tetragonal Al3Co4Fe (space group P4/mmm) | DFT-PBEsol | bulk modulus: 198 GPa
orthorhombic MoPbSn (space group Ima2) | DFT-HSE06 | bulk modulus: 122 GPa
cubic MgRh2 (space group Fd-3m) | HSEsol | V/N: 15.3 Å^3/atom
trigonal C4Mn2MoSi (space group P3m1) | DFT-r2SCAN | mass density: 5.128 g cm⁻³ | mean nearest-neighbour distance: 1.933 Å | lattice parameter along the a axis: 3.150 Å | c: 10.63 Å | mean distance between the manganese site and the 4 closest atoms: 1.952 Å